TM predicts that tetragonal CaC4O4 (I41/amd, tetragonal) (+0.8% uniaxial deformation along [100]) has an electron effective mass of 2.20 electron masses. PET-OMat-S (machine-learned potential) gives trigonal RbLiIrCl6 (P-31c, trigonal) a shear modulus (Hill average) of 6.20 GPa, a Young's modulus (Hill average) of 16.18 GPa, a highest zone-centre vibration of the computed cell of 337.3 cm⁻¹, an energy relative to the P312 order of -0.119 meV/atom, a Poisson's ratio (Hill average) of 0.304 and a longitudinal speed of sound in a polycrystal of 2.659 km/s. HISS predicts that tetragonal Sc2Pd3ZnSi4 (P-4m2, tetragonal) has a density of states within about 0.2 eV of the Fermi level of 0.227 states/eV per atom. r2SCAN+D3(BJ) predicts that face-centered cubic Xe has a hole mass (harmonic mean over directions) of 1.523 m_e. HSE06 hybrid DFT predicts that C10H8Br2F2Sb2Pt (P-1) (remark: doubtful: it includes the strain energy of another functional's geometry) has a formation energy of 0.0 eV per atom. DFT (PBEsol) gives orthorhombic Ag2HgGeSeTe3 (Aem2, orthorhombic) (ordering with Cm symmetry, 42% of pairs unlike) an energy relative to the Cm order with 50% unlike pairs of 0.935 meV/atom. DFT (PBEsol) gives Pb5ZnS2Te4 (Cm) a calculated band gap of 0.5 eV. rMS-RPBEl predicts that Sr2HfMoO6 (Fm-3m) (remark: doubtful: a missing or small moment may come from starting with too little spin, or none) has a density of states within about 0.2 eV of the Fermi level of 0.452 states/eV per atom. EV93 predicts that trigonal In2Ga2PSb3 (P3m1, trigonal) has a calculated band gap of 0.0 eV. DFT (PBEsol) gives orthorhombic Cd3MnS3Se (Amm2, orthorhombic) (ε_biax = +1% in the (001) plane) a largest spin moment on one atom of 4.260 μB, a magnetocrystalline anisotropy (positive for an easy axis) of -0.002 meV/atom, a magnetocrystalline anisotropy per volume (positive for an easy axis) of -0.012 MJ/m³, an orbital moment of the most magnetic element of 0.003 μB, an energy relative to the unstrained cell of 0.670 meV/atom and a mean in-plane stress, positive in tension of 0.454 GPa. DFT (PBEsol) predicts that monoclinic BaCuCrF6 (C2, monoclinic) has a formation energy of -2.6 eV per atom. r2SCAN meta-GGA predicts that monoclinic Au5Ge (C2/m, monoclinic) has a calculated band gap of 0.0 eV. DFT (PBEsol) predicts that SrVF6 (R-3m) (spins ferromagnetic) has a volume of 13 Å³ per atom. DFT (PBEsol) predicts that monoclinic Al2Se3S2 (Cm, monoclinic) has a volume of 22 Å³ per atom. Stillinger-Weber (force field) gives CdHgZn2S4 (I-42m) a shear modulus (Hill average) of 27.51 GPa, a Young's modulus (Hill average) of 73.62 GPa, an elastic constant C11 of 110.0 GPa, an elastic constant C12 of 67.86 GPa, an elastic constant C13 of 56.44 GPa and an elastic constant C33 of 101.9 GPa. GW (G₀W₀@r2SCAN) gives orthorhombic Al4CO4 (Cmc21, orthorhombic) (strained +2.25% in shear between [010] and [100]) a calculated band gap of 6.1 eV. PET-OMAD-S+D3(BJ) (machine-learned potential) gives cubic Ne (Fm-3m, cubic) a volume of 21 Å³ per atom. r2SCAN meta-GGA gives orthorhombic Cu3In2Sn (Amm2, orthorhombic) a calculated band gap of 0.0 eV. r2SCAN meta-GGA gives cubic Nb7Co (Pm-3, cubic) a density of states within about 0.2 eV of the Fermi level of 1.105 states/eV per atom. r2SCAN+D3(BJ) predicts that trigonal NbSn2S4Se2 (P3m1, trigonal) has a density of 4.920 g/cm³, a mean distance to the nearest neighbour of 2.603 Å, a lattice constant a of 3.535 Å, a lattice constant c of 19.23 Å and a mean distance from the Sn site to its 6 nearest neighbours of 2.596 Å. MACE-MPA-0 (machine-learned potential) predicts that Pb2AlBiO6 (Fm-3m) has a lowest optical phonon at the zone centre (negative if imaginary) of -150.7 cm⁻¹. PET-MAD-S 1.6 (machine-learned potential) gives tetragonal La2Pd4Al3Si (P-4m2, tetragonal) (ε_biax = +2.4% in the (100) plane) an energy relative to the unstrained cell of 10.56 meV/atom and a mean in-plane stress, positive in tension of 3.486 GPa. DFT (PBEsol) gives tetragonal KV2S2O (P4/mmm, tetragonal) (ε_biax = -0.8% in the (001) plane) a strain normal to the (001) plane of 0.483 %. rVV10 predicts that triclinic C2H7N3O2 (P-1, triclinic) (at 1 GPa) (remark: doubtful: two programs disagree under rVV10) has a hole mass (harmonic mean over directions) of 3.326 m_e.